At the PBE+D3(BJ) level, β-quartz GeO2 in P6222 shows a relative energy vs. the Ima2 polymorph of 44.09 meV/atom. At the MACE-MPA-0 (machine-learned potential) level, alpha-quartz silicon(IV) oxide in P3221 shows a relative energy vs. the Ima2 polymorph of 2.88 meV/atom.